According to PBEsol, Al₂Co₃Mn (space group #123) has a C13 of 153.8 GPa, a C33 of 295.4 GPa, a C44 of 150.0 GPa, a highest spin magnetic moment among all atomic sites of 2.599 μ_B, a magnetocrystalline anisotropy per atom (positive favours an easy axis over an easy plane) of 0.001 meV/atom and a MAE per unit volume (positive for easy-axis anisotropy) of 0.018 MJ/m³.

According to vdW-DF-cx, HfPdSc₂ (space group #123) has a C13 of 76.66 GPa, a C33 of 123.0 GPa, a C44 of 62.65 GPa, a Poisson's ratio from the Hill-averaged bulk and shear moduli of 0.292, an aggregate compressional wave velocity VP of 4.548 km/s and a vt (polycrystal) of 2.467 km/s.

According to r2SCAN, ClNiO₃Sr₂ (space group #129) has a C13 of 38.44 GPa, a C33 of 56.17 GPa, a C44 of 42.27 GPa, a highest spin magnetic moment among all atomic sites of 0.933 μ_B, a Poisson's ratio from the Hill-averaged bulk and shear moduli of 0.218 and an aggregate compressional wave velocity VP of 4.972 km/s.

According to PBEsol, MnPd2Pt9 (space group P4/mmm) has a C13 of 218.2 GPa, a C33 of 339.6 GPa, a C44 of 102.9 GPa, a highest spin magnetic moment among all atomic sites of 3.699 μ_B, a Poisson's ratio from the Hill-averaged bulk and shear moduli of 0.356 and an aggregate compressional wave velocity VP of 4.423 km/s.

At the PBEsol level, P₂ScTi (space group #166) (in the ScHfP₂ lattice) shows a C13 of 58.16 GPa, a C33 of 159.0 GPa, a C44 of 78.75 GPa, a Poisson's ratio from the Hill-averaged bulk and shear moduli of 0.213, an aggregate compressional wave velocity VP of 6.989 km/s and a vt (polycrystal) of 4.218 km/s.

According to PBEsol, ScNi2Zn (space group P4/mmm) has a C13 of 108.5 GPa, a C33 of 211.9 GPa, a C44 of 62.96 GPa and a Poisson's ratio from the Hill-averaged bulk and shear moduli of 0.347.

At the PBEsol level, AlNi₂Ta (space group #123) shows a C13 of 163.0 GPa, a C33 of 280.7 GPa, a C44 of 134.6 GPa, a Poisson's ratio from the Hill-averaged bulk and shear moduli of 0.315, an aggregate compressional wave velocity VP of 5.444 km/s and a vt (polycrystal) of 2.832 km/s.

According to rVV10, Mo₂Se₈VW (space group #156) has a C13 of 14.02 GPa, a C33 of 53.14 GPa, a C44 of 12.48 GPa, a highest spin magnetic moment among all atomic sites of 0.925 μ_B and a Poisson's ratio from the Hill-averaged bulk and shear moduli of 0.249.